formula; symmetry; system; method; remark; highest zone-center phonon frequency [cm⁻¹]
Al2CdSeTe3; P1, No. 1; -1.5% uniaxial strain along [010]; DFT-PBEsol; without LO-TO splitting; 345